Simulation summary

At the optB88-vdW//rev-vdW-DF2 level, CH$_{3}$C(O)CHC(CH$_{2}$)O* ⟶ CH$_{3}$C(O)CHCCH$_{2}$* + O* at the Si-terminated (011) facet of PtSi (lattice constants b < a < c) (remark: not checked against measurements; the surface itself rearranges) shows a reaction energy for separately adsorbed reactants and products of 0.03 eV.
According to harmonic transition-state theory on rev-vdW-DF2, the elementary step cyclo[C(C(CH$_{2}$)(CH$_{3}$))CHCHC(CH$_{3}$)CHCH]* -> cyclo[C(C(CH$_{2}$)$_{2}$)CHCHC(CH$_{3}$)CHCH]* + H* on the Ru(10$\bar{1}$5) surface (remark: this method missed its lab check on barriers) has a base-10 logarithm of the forward reaction rate constant in s⁻¹ at 200 °C of 10.5, a base-10 logarithm of the forward reaction rate constant in s⁻¹ at 300 °C of 10.9, a base-10 logarithm of the forward reaction rate constant in s⁻¹ at 400 °C of 11.2, a base-10 logarithm of the per-site reverse rate constant in s⁻¹ at 300 °C and unit coverages of 6.2 and a log10 of the probability of reaction per surface impingement from the gas at 300 °C of 0.0.
At the PW6B95-D3(BJ)//ωB97X-D3(BJ) level, the reactant-side complex (gas-phase ligand exchange, BBr$_{3}$ + SiH$_{3}$N(CH$_{3}$)$_{2}$ → BBr$_{2}$N(CH$_{3}$)$_{2}$ + SiH$_{3}$Br) (singlet) (remark: not checked against measurements) shows a ΔH(298 K) relative to separated reactants of -107.7 kJ mol⁻¹.
According to r²SCAN, polar orthorhombic (Pca21) ZrO2 with Y on 6.25% of the cation sites and compensating vacancies on 1.56% of the O sites ((111) film at -3% biaxial strain, one quasi-random Zr30Y2O63 cell, uniform polarization reversal with the polar and spacer layers swapping roles) (remark: the same calculation in r2SCAN+rVV10 missed its lab check; real films switch at far lower fields) has an intrinsic coercive field from max. dE/dP along the path, forward switching of 9.6 MV/cm and an E$_{c}$,int from the path's maximum slope, backward direction of 6.2 MV/cm.
According to r2SCAN+rVV10//rev-vdW-DF2, Al–Br bond scission on Al-terminated Al$_{3}$Ti(110) (*Al(CH$_{3}$CH(CH$_{2}$)CH$_{3}$)Br$_{2}$ → *Al(CH$_{3}$CH(CH$_{2}$)CH$_{3}$)Br + *Br) (remark: this method puts whole depositions too far uphill) has a reaction energy for separately adsorbed reactants and products of 0.12 eV.
According to PBEsol ΔSCF on r2SCAN+rVV10 geometries, a Cl atom (in ClMoO2; bonded to Mo) of the adsorbed product of the step Si-H* + MoO2Cl2 → Si-MoO2Cl* + HCl on Si(110):H with a single H on every topmost Si atom (coverage 0.80 per nm²) (remark: its lab check passed, but had no case like this; the product may have lower forms; less sure, as electrons probably drifted into a level that the hole pulls down) has a binding energy E$_{b}$ of the chlorine 2p3/2 level with respect to the vacuum level of the surface without adsorbates (calibrated to one measured line) of 203.96 eV.
At the GGA-PBEsol level, the exchange of a host Si atom with a neighboring Si vacancy in ScSi (Cmcm) (2.43 Å jump with fractional vector 0, -0.16, -0.5) (remark: not checked against measurements; not relaxed in its magnetic state) shows a migration energy E$_{m}$ of 0.57 eV.
According to r2SCAN+rVV10//PBE0-D3(BJ), the gas-phase reaction SiF3CH3 → CH3F + SiF2 (remark: the same calculation in ωB97M-V missed its lab check on main-group barriers) has a one-step enthalpy of activation, 298 K of 498.6 kJ mol⁻¹.
According to transition-state theory on r2SCAN+rVV10, HfCl4 adsorbed on a full inhibitor layer of acetic acid (bound by AcOH → C2H3O2* + H*; 3.2 per nm²), less one molecule per cell, on clean C54-TiSi$_{2}$(001) surface (1.57 nm² cell) (remark: not checked against measurements; the slab has a lower form; with estimated vibrations) has an activation energy of non-dissociative desorption at 250 °C (Arrhenius) of 2.32 eV, a log10(A$_{des}$ / s⁻¹) for molecular desorption at 250 °C of 17.6, a decadic logarithm of the molecular desorption rate constant in s⁻¹ at 150 °C of -10.0, a decadic logarithm of the molecular desorption rate constant in s⁻¹ at 250 °C of -4.7 and a decadic logarithm of the molecular desorption rate constant in s⁻¹ at 350 °C of -1.2.
According to r2SCAN+rVV10, a Si dangling bond (backed by three Si, a centre of the Pb family) near the interface of Si(001)/Si$_{2}$N$_{2}$O interface (0.8 Å into the Si from interface 1, total charge 0, reaction: Si-H + H2O → Si-OH + H2) (remark: one path at one site in one model; the bonds that change differ from those named; not checked against measurements) has an initial-state energy relative to the isolated neutral passivated site and gas-phase H$_{2}$O of -0.23 eV, a transition-state energy relative to the isolated neutral passivated site and gas-phase H$_{2}$O of 1.81 eV and a FS energy vs. lone neutral passivated center and H$_{2}$O(g) of -0.47 eV.
According to HSE06 on r2SCAN+rVV10 geometries, cation–anion co-doped tetragonal HfO$_{2}$ (P42/nmc) with La on 3.12% of cation sites and F on 1.56% of anion sites (stress-free, one quasi-random Hf31LaO63F cell) (remark: the same calculation in r2SCAN+rVV10 missed its lab check) has an energy relative to the polar orthorhombic Pca2_1 phase of 67.6 meV per formula unit.
According to GGA-PBEsol, diffusion of interstitial nitrogen in MnP-type NiSi (path: the lowest for long-range travel along one line) (remark: a rival form or path lies close; not checked against measurements) has a migration volume (positive if pressure raises the barrier) of 2.7 Å^3, a ∂E$_{m}$/∂ε$_{biax}$ in the (001) plane, tensile strain positive of 6 meV/% and a strain coefficient of the migration energy under uniaxial tension along [100] of -108 meV/%.
At the r²SCAN level, polar orthorhombic (Pca21) ZrO$_{2}$ with Mg on 6.25% of the cation sites and compensating vacancies on 3.12% of the O sites (stress-free, one quasi-random Zr30Mg2O62 cell, uniform polarization reversal through the tetragonal structure) (remark: not checked against measurements) shows a ferroelectric switching energy barrier of 12.9 meV per formula unit, an E$_{reversed}$ − E$_{initial}$ (dopants fixed in place) of 0.5 meV per formula unit and a half the switched polarization along c of 42.7 μC/cm².
According to r2SCAN+rVV10, a neutral C atom on Ge's site in clean strained-Ge (001) surface (2×1, −3.0% in-plane strain) (1.20 nm² cell) has a mean length of the C atom's bonds to the host (in the ninth atomic layer) of 2.07 Å.
At the DD-r2SCAN level, Ir on Si's site in alpha-quartz SiO2 (P3221) (in its lowest form at each charge) (remark: the supercell may bias an open shell's anisotropy; not checked against measurements) shows a slope of the defect formation energy versus biaxial strain in the (001) plane (tensile positive) for charge state 0 of -99 meV/%, a rate of change of the formation energy with uniaxial-stress tensile strain along [100], q = 0, lowest value over orientations of -64 meV/% and a dE_f/dε for uniaxial stress ∥ [100] (ε > 0 in tension, q = 0, max. over orientations) of -1 meV/%.
At the HSE level, the vacancy–nitrogen complex (V$_\text{Al}$–N$_\text{O}$) in corundum (Al$_{2}$O$_{3}$) (charge -1, spin 1/2, about C1 symmetry, nucleus: Al with 6 O at 1.84 to 1.96 Å, 2.72 Å from the atom with the most spin) (remark: the isotropic part lacks core polarization) shows a ²⁷Al Fermi contact coupling A$_{iso}$ of 32.6 MHz and a b(²⁷Al) = (A$_{∥}$ − A$_{iso}$)/2 of 2.54 MHz.